First-principles data

With vdW-DF2, we obtain for substitutional S on the As site (S_As) (site 4 of 4) in In2GaPAs2 (Pm, monoclinic) (1 of 8 replaced) (remark: doubtful: it includes the strain energy of another functional's geometry) an energy of substitution of -0.82 eV.

With MS0, we obtain for substitutional As on the P site (As_P) in monoclinic lithium barium phosphate (1 of 6 replaced) (remark: doubtful: it includes the strain energy of another functional's geometry) an energy of substitution of 4.30 eV.

With r²SCAN+SOC, we obtain for substitutional Zr on the Ca site (Zr_Ca) in CaCu4In (F-43m, cubic) (1 of 4 replaced) an energy of substitution of -0.33 eV.

With r2SCAN, we obtain for substitutional Ag on the Mg site (Ag_Mg) in MgYCuP2 (P3m1, trigonal) (1 of 9 replaced) (remark: doubtful) an energy of substitution of 1.58 eV.